Compound; System; Theory; Remark; Hf 4f7/2 binding energy (referenced to the vacuum level of the adsorbate-free surface, calibrated to one measured line) [eV]
OH-terminated m-HfO2(-111) (terminal OH: 2.3 nm⁻², bridging OH: 2.3 nm⁻²); "surface Hf atom (bonded to 6 O, and to O of the adsorbate; 1.7 Å below the adsorbate-free surface's top heavy atom; one of 3 alike) beside intact adsorbed dicobalt hexacarbonyl tert-butylacetylene, coverage 0.76 × 10¹⁴ cm⁻²"; r2SCAN ΔSCF on r2SCAN+rVV10 geometries; "its lab check passed, but had no case like this; its calibration, in a metal, may not carry over; less sure, as electrons probably drifted into a level that the hole pulls down; less sure for a transition metal in a compound"; 21.62